Calculated properties

α-cristobalite SiO2(101) with 2.4 trimethylsilyl-capped oxygen atoms and 2.4 OH groups per nm², band of the Si-C stretch of CH3 bonded to Si (one mode per cell) at the reacting site after the step O-H* + HfCl4 → O-HfCl3* + HCl, supercell cross-section 1.6 nm² by DFT (PBEsol) (remark: not checked against measurements; one of several forms of this termination; the product may have lower forms; less sure, as it couples to atoms that were held) → infrared intensity (per cell, field normal to the surface) 0.1 km/mol
H–Si(100)(2×1) with one Si–H bond per dimer atom, band of the C-C stretch of CH3 bonded to C (mixed with the rock of CH3 bonded to C; the higher in wavenumber of 2 such; one mode per cell) at the reacting site after the step Si-H* + Ru(EtCp)(dmpd) → Si-Ru(EtCp)* + Hdmpd (dmpd = 2,4-dimethylpentadienyl), supercell cross-section 1.2 nm² by DFT (PBEsol) (remark: not checked against measurements; the product may have lower forms) → infrared intensity (per cell, field normal to the surface) 0.0 km/mol
amorphous InGaZnO4 with 6.9 OH per nm², band of the Zn-O stretch of O bonded to two Ga and two Zn (mixed with the Zn-C stretch of CH2 bonded to C and Zn; one mode per cell) at the reacting site before the step O-H* + O-ZnEt* → (O)2Zn* + C2H6 (earlier: ZnEt2 binds at O-H and loses Et as C2H6), 1.2 nm² cell by DFT (PBEsol) (remark: not checked against measurements; one small patch, and a learned potential made the glass) → infrared intensity (per cell, field normal to the surface) 1.8 km/mol
β-Si3N4(0001) with 6.0 NH2 and 6.0 NH per nm², band of the bend of NH bonded to two Si (one mode per cell) at the reacting site after the step N-H* + N-HfCl3* → (N)2HfCl2* + HCl (earlier: HfCl4 binds at N-H and loses Cl as HCl), 1.5 nm² cell by r2SCAN+rVV10 (remark: not checked against measurements; the product may have lower forms) → infrared intensity (per cell, field normal to the surface) 5.8 km/mol